Calculated properties

* Fe₃PdNi₁₂ (P4/mmm, no. 123): BEEF-vdW (remark: doubtful: it includes the strain energy of another functional's geometry) formation energy -0.03 eV per atom
* Na₂GaH₅ (P4/mmm, no. 123): SCAN formation energy -0.03 eV per atom